Calculated properties

Formula  Case  Theory  Remark  Kinetic energy of the projectile (at 26 fs) [eV]  Kinetic energy of the projectile (at 30.1 fs) [eV]  Kinetic energy of the projectile (at 46.9 fs) [eV]  Kinetic energy of the projectile (at 54.7 fs) [eV]  Kinetic energy of the projectile (at 61.7 fs) [eV]  Kinetic energy of the projectile (at 77.5 fs) [eV]
fluorinated ($\bar{1}$11)-oriented surface of monoclinic-phase HfO$_{2}$ with fluorine at 18.3 atoms per square nanometre  one impact of a neutral 50 eV Ar atom, incident at 75° from the normal, on a line that passes 0.66 Å from F 1.8 Å above the top and 1.29 Å from F 1.0 Å above the top, slab at 0 K, depths below the host's highest atom, negative above it  r2SCAN molecular dynamics  one trajectory, not a mean  49.91  49.81  48.28  33.92  29.59  29.65